At the DFT-HSE06 level, ordered Mg₀.₅Hg₀.₅Te [Pmn2₁] (under 3 GPa pressure) shows a longest Hg–neighbour distance in the first coordination sphere of 2.791 angstrom and a volume strain εV of -6.481 %.